Simulation summary

ScSb3Se4Te2 in Pm by rVV10 -> m_h* (harmonic average over directions) 0.173 m_0
Ba2SiTe4 in Ama2 by GGA-PBEsol -> m_h* (harmonic average over directions) 0.492 m_0